| compound | symmetry | case | theory | remark | calculated band gap [eV] | experiment |
|---|---|---|---|---|---|---|
| CrRuIrGa | R3m, No. 160 | -1% uniaxial deformation along [1-100] | PBEsol+DMFT | - | 0.00 | - |
| Na3Nb2S11 | C2/c, No. 15 | - | r²SCAN | - | 1.50 | - |
| Pb5Ge3O8 | I4mm, No. 107 | - | HSE | - | 1.64 | - |
| Pb2CdSnTe4 | R3m, No. 160 | under an applied pressure of 1.5 GPa | LDA | doubtful: the gap is so narrow that the bands may be crossed or inverted | 0.10 | - |
| MnP-type MoAs | - | +1.5% strain along [010], no Poisson relaxation | HSE | - | 0.00 | - |
| ScB4N5 | Imm2, No. 44 | - | HSE12s | - | 1.29 | - |
| AlInBi4Se8 | P2/m | -2% uniaxial strain along [100] | PBEsol+D3(BJ) | - | 0.00 | - |
| V2CO | P63/mmc, No. 194 | +1.2% shear, axes [0001] and [1-100] | HSE | - | 0.00 | - |
| Ba2PbS3 | P-3m1 | P3m1 order with 17% unlike pairs | r²SCAN | - | 1.62 | - |
| Mg2HgMnTe4 | P3m1, No. 156 | - | HSE | not the ground state | 1.47 | - |
| Pt7Pb | Fm-3m | -2% biaxial strain in the (110) plane | r²SCAN | - | 0.00 | - |
| MgTiO3 | R32, No. 155 | R32-type order, 12% pairs of dissimilar atoms | HSE | - | 2.33 | MgTiO3 (R-3): band gap = 3.7 eV (298 K) |
| Y2AuPd3 | P4mm, No. 99 | +1.5% strain along [100], no Poisson relaxation | HSE | - | 0.00 | - |
| Mn2Fe3Tl4 | P-3m1, No. 164 | under an applied pressure of 12 GPa | HSE | - | 0.00 | - |
| CdZn4S2Te3 | Cm | - | HSE | - | 1.87 | - |
| antiperovskite Ni3GaC | - | - | BLYP | - | 0.00 | - |